With hybrid DFT (HSE06), we obtain for tetragonal Sr4PbSe5 in I4/m, tetragonal (lattice parameters set to Sr4PbS5 values) a calculated direct gap E_g,dir of 2.683 eV.